DFT (r2SCAN) predicts that C-site Cl (site 4 of 4) in Ta2TiC3 in #164 (substituted fraction x = 1/24) has a N(E) within ~0.4 eV of E_F of 0.236 states/eV per atom.
MS2 predicts that ordered Zr1.5Ti0.5TaGe2 in #38 has a N(E) within ~0.4 eV of E_F of 0.496 states/eV per atom.